As on O's site in alpha-quartz GeO2 in P3121 (in the growth that favours it most, with chemical potentials relative to the elements of -0.07 eV for As and -2.62 eV for O) was studied in r²SCAN with HSE06 band edges (remark: an unsure finite-size correction; not checked against measurements), where its formation energy at the VBM for charge state +5 equals -7.70 eV, its formation energy at the VBM for charge state +4 equals -6.41 eV and its formation energy at the VBM for charge state +3 equals -5.25 eV.